Computed values

Calculations on a two-dimensional (2D) nanosheet of ordered WS1.5Se0.5 (uniaxial Δa/a0 = +1%, with a the shortest lattice vector) with PBEsol yield a strain-induced change in total energy of 1.197 meV atom⁻¹ and a 2D uniaxial stress σ (positive in tension) of 1.367 N/m.
Calculations on ScInN2 (Cm) with PBEsol yield a volume per atom of 12 Å³/atom.
With HSE06, we obtain for tetragonal Li2TiWO6 (P4/m, No. 83) a calculated smallest valence-to-conduction band gap at the same k-point of 3.226 eV.
Calculations on monoclinic ordered W0.5Mo0.5O3 (P21, No. 4) (+1.5% axial strain in the [100] direction) with PBEsol yield a volume per atom of 14 Å³/atom.